First-principles data

[HSE] GdErH2Br4 [P-6m2] (remark: 4f levels left out): calculated band gap = 4.58 eV